## BaHgTe2 (barium mercury telluride) (Pa-3), (201)-oriented surface
r2SCAN+rVV10 results
γ_surf: 0.42 J m⁻²